DFT results

formula, theory, remark, E_m(F_i) along [001] [eV], E_m(F_i) along [1-50] [eV]
F diffusion along the bcc-Mo Σ13 (510)[001] symmetrical tilt grain boundary, PBEsol, the same calculation in r2SCAN missed its lab check, 0.48, 2.81